Computed values

[HSE06 hybrid DFT] cubic indium oxide, Ir replacing In (Ir_In), charge +2, spin 1, on the In site with 6 O at a mean 2.18 Å, about Ci symmetry, nucleus: O with 4 In at 2.10 to 2.28 Å, 4.01 Å from the atom with the most spin, mean of 2 alike: ¹⁷O A-tensor eigenvalue of smallest magnitude = -1.31 MHz, oxygen-17 hyperfine interaction tensor eigenvalue with the middle absolute value = -3.43 MHz, principal component of A(¹⁷O) with the largest absolute value = -6.11 MHz, core correction A1c to the ¹⁷O Fermi-contact hyperfine coupling = 1.91 MHz
[HISS + transition-state theory with r2SCAN prefactors] a-In-Nb-O (In:Nb = 5:1) containing an H_i defect, site-averaged (remark: a learned potential made the glass; not checked against measurements; in r2SCAN it would probably ionise first at some sites): log10(k/s⁻¹) of the lowest-barrier metal-to-metal H hop at 100 °C, q = -1 = -1.0, log10(k/s⁻¹) of the lowest-barrier metal-to-metal H hop at 250 °C, q = -1 = 3.0, log10(k/s⁻¹) of the lowest-barrier metal-to-metal H hop at 400 °C, q = -1 = 5.2
[HSE06 hybrid DFT] zinc-blende gallium arsenide in F4̄3m, cubic, Bi replacing Ga (Bi_Ga), most stable geometry for each charge state: formation enthalpy change ΔHf of the defect (q = +1, EF = E_VBM) at -1.5% hydrostatic volumetric strain = 148 meV, formation enthalpy change ΔHf of the defect (q = +1, EF = E_VBM) at +1.5% hydrostatic volumetric strain = -142 meV, E_form(ε_biax = -2%) − E_form(ε_biax = 0), (001) plane, q = +1, EF = EV = 300 meV, E_form(ε_biax = +2%) − E_form(ε_biax = 0), (001) plane, q = +1, EF = EV = -88 meV, ΔE^f (q = +1, EF = Ev, σ ∥ [110], ε = -1%) = 111 meV, ΔE^f (q = +1, EF = Ev, σ ∥ [110], ε = +1%) = -24 meV
[rev-vdW-DF2] otherwise hydrogen-terminated Si(111) surface, band of the bend of SiH bonded to three Si (4 modes per cell) beside the reacting site before the step B2H6(g) → BH3* + BH3(g) (at two neighbouring top atoms (bare Si and bare Si)), cell area 1.2 nm²: intensity-weighted mean harmonic frequency = 602 1/cm
[PBE0-D3(BJ)//ωB97X-D3(BJ)] gas-phase abstraction Sc(MeCp)3 + OH → Sc(cyclo[C(CH2)CHCHCHCH])(MeCp)2 + H2O (remark: the same calculation in ωB97M-V missed its lab check on activation energies; the saddle lies below the separated products): doublet TS enthalpy relative to isolated reactants (T = 298 K) = -183.8 kJ mol⁻¹
[HSE06 on r2SCAN geometries] amorphous In-Ga-Zn-O (In:Ga:Zn = 3:2:1), O atom (bonded to 3 In; 2.64 Å from the defect) at interstitial H (charge -1; as H on metal; nearest metals Zn at 1.6 Å, In at 1.9 Å, In at 2.8 Å, Ga at 3.1 Å and In at 3.4 Å) (remark: such values missed their lab check; a learned potential made the glass; usually not the lowest form at this charge; includes a lasting rearrangement of the glass): ¹⁷O QCC (C_Q) = 5.62 MHz
[r2SCAN ΔSCF on HSE06 geometries] Al₂O₃ film on the Al₀.₂₅Ga₀.₇₅N(0001) substrate, O atom (bonded to 3 Al at 1.71 to 1.86 Å; 5.0 Å from the defect's centre; 5.1 Å into the amorphous Al2O3 from the interface at the Ga face (0001) of Al0.25Ga0.75N) at an O vacancy (charge 0; 3.6 Å into the amorphous Al2O3 from the interface at the Ga face (0001) of Al0.25Ga0.75N) in a stack (remark: atoms' shifts narrowly missed their lab check; one small model of the interface; the glass has partly ordered): O 1s core-level shift with respect to the mean binding energy in the interior of a-Al₂O₃ without the defect = -0.47 eV
[HISS] beta-gallium oxide, pair made of S replacing O and the Ga vacancy (S_O–V_Ga), with the Ga site 4-coordinated by O (⟨d⟩ = 1.84 Å) and the O site 3-coordinated by Ga (⟨d⟩ = 1.87 Å), net spin moment 1 μ_B at q = +2, 0 μ_B at q = +1, q = +1 metastable (remark: it has rearranged away from the named sites; one charge is never the lowest (negative U); the same atoms are lower as another defect; such values missed their lab check): Franck–Condon shift dFC in charge state +2, from the geometry of charge state +1 = 1.82 eV, Huang–Rhys S of the final charge state +2 after a vertical transition at the geometry of charge state +1 = 66, effective harmonic phonon energy of the q = +2 potential energy curve in the +2/+1 configuration coordinate diagram = 24 meV, Franck–Condon shift dFC in charge state +1, from the geometry of charge state +2 = 1.66 eV, Huang–Rhys S of the final charge state +1 after a vertical transition at the geometry of charge state +2 = 52, effective harmonic phonon energy of the q = +1 potential energy curve in the +2/+1 configuration coordinate diagram = 28 meV
[rev-vdW-DF2//r2SCAN+rVV10] HCl-exposed β-Si₃N₄(0001) with 6.0 NH₂/nm² and 6.0 NH/nm², after 5.3 HCl/nm² had adsorbed, removal of one surface atom as SiCl4(g), 1.50 nm² surface cell (remark: not checked against measurements; an upper bound): lowest removal energy found among the sites, with any ligands supplied by the surface = 6.43 eV
[r2SCAN+rVV10//rev-vdW-DF2] CH₂* → CH* + H*, Al/Cu-terminated θ-CuAl₂(101) (remark: the same calculation in rev-vdW-DF2 missed its lab check): activation barrier relative to the adsorbed reactant = 1.09 eV
[r2SCAN meta-GGA] barium fluoride (BaF₂) in Fm3̄m, cubic, cubic fluorite, shear plane (111), shear direction [112̄], all other σij = 0 (remark: this method missed its lab check; in r2SCAN an instability sets in before the peak): theoretical shear strength normalised by the shear modulus = 0.356
[rev-vdW-DF2] elementary step Al(C₂H₅)Cl* → Al(C₂H₅)* + Cl* at the Al/Ru-terminated (110) surface of RuAl: aluminum-chlorine distance in the activated complex (bond being broken) = 2.61 Å, magnitude of the imaginary frequency at the transition state in the rigid-slab approximation = 88 1/cm, q_ads(TS), net Bader charge = 0.52 e, ZPE difference between transition state and initial state = 0.02 eV